Computed values

Q: What does r²SCAN give for Na at an Cu site in a-Cu$_{50}$Ta$_{50}$ (mean over sites) (remark: not checked against measurements; a learned potential made the glass; only 2 sites gave a value; sites were chosen for an easy hop of the host's atom)?
A: The binding energy to a neighbouring Cu vacancy (positive if they attract) is 0.43 eV.